DFT results

Crystal	System	Theory	Remark	Activation energy of the defect's diffusivity (charge +1, 100 to 400 °C) [eV]	Log10 of the diffusivity's Arrhenius prefactor in cm²/s (charge +1, 100 to 400 °C)
low-density amorphous InGaZnO4 (mass density 5.53 g/cm³) containing an H_i defect	168-atom supercell, sample 2	r2SCAN + transition-state theory	a learned potential made the glass; the activation energy is too high, to judge by measurements	1.27	-2.0